DFT results

Formula  Space group  Case  Theory  Computed smallest direct gap [eV]  experiment
antimony trisulfide (Sb2S3)  C2/m  atomically thin sheet, 1 layer  PBE+D3(BJ)  1.402  bulk Sb2S3 (Pnma): smallest direct gap 1.72 eV (single crystal, direct, optical absorption)
wurtzite CuI  P63mc  (10-10) surface, 14.5 Å film  HSE06  2.885  bulk CuI (F-43m): band gap 3.0 eV
CuAlTe2  I-42d  (110) surface, 8.5 Å film  HSE06  2.001  bulk CuAlTe2 (chalcopyrite, I-42d): band gap 2.06 eV (300 K)
CdZn2Se3  P3m1  (11-20) surface, 4.2 Å film  HSE06@PBE  3.053  -